{"formula": "Al3Os2", "sg": "I4/mmm, No. 139", "case": "freestanding 2.2-nm-thick (110)-oriented thin film, 10 atomic layers", "xc": "PBEsol + non-self-consistent spin-orbit coupling on rescaled r²SCAN geometries", "g(E_F), electronic density of states per atom at the Fermi level [states/(eV atom)]": 0.559}
{"formula": "AlNb3", "sg": "Pm-3n, No. 223", "case": "freestanding 0.72-nm-thick (100)-oriented thin film, 5 atomic layers, both faces Al/Nb-terminated", "xc": "PBEsol on rescaled r²SCAN geometries", "remark": "functionals differ widely on its moments", "g(E_F), electronic density of states per atom at the Fermi level [states/(eV atom)]": 1.06}
{"formula": "OsSi", "sg": "Pm-3m, No. 221", "case": "freestanding NW (wire axis ∥ [100], D = 1.52 nm), 42 atoms per repeat, as Os21Si21", "xc": "PBEsol on rescaled r²SCAN geometries", "g(E_F), electronic density of states per atom at the Fermi level [states/(eV atom)]": 0.492}
{"formula": "amorphous Ti60W15N25", "case": "melt-quenched", "xc": "LDA on PBEsol geometries", "remark": "a learned potential made the glass", "total DOS per atom at the Fermi energy [states/(eV atom)]": 0.80}
{"formula": "Al3Hf", "sg": "I4/mmm", "case": "free-standing 0.79 nm diameter [110] nanowire, D022 structure, 16 atoms per repeat, as Al12Hf4", "xc": "RPBE on rescaled r²SCAN geometries", "remark": "run without spin, though it may be magnetic", "g(E_F), electronic density of states per atom at the Fermi level [states/(eV atom)]": 0.509}
{"formula": "TiSi2", "sg": "Fddd, No. 70", "case": "random distribution of Ar on the Si sublattice, 6.2 per 100 lattice sites, or 9% of the Si sites", "xc": "r²SCAN on PBEsol geometries", "remark": "many defects may have changed form on relaxing", "g(E_F), electronic density of states per atom at the Fermi level [states/(eV atom)]": 0.40}
{"formula": "AlSc", "sg": "Pm-3m, No. 221", "case": "freestanding NW (wire axis ∥ [111], D = 1 nm), 24 atoms per repeat, as Al12Sc12", "xc": "r2SCAN meta-GGA", "remark": "partly reconstructed from the ideal cut; magnetic here, unlike the bulk, perhaps spuriously", "Fermi-level density of states D(E_F) after broadening (E_F lying in the energy gap) [states/(eV atom)]": 0.197}
{"formula": "MoP", "sg": "P-6m2, No. 187", "case": "freestanding 1.13-nm-thick (11-20)-oriented thin film, 7 atomic layers, with 5.6 F atoms/nm² adsorbed in an ordered layer on the top face", "xc": "r2SCAN meta-GGA", "remark": "magnetic here, unlike the bulk, perhaps spuriously; functionals differ widely on its moments", "DOS at E_F per conductor atom [states/(eV atom)]": 0.393}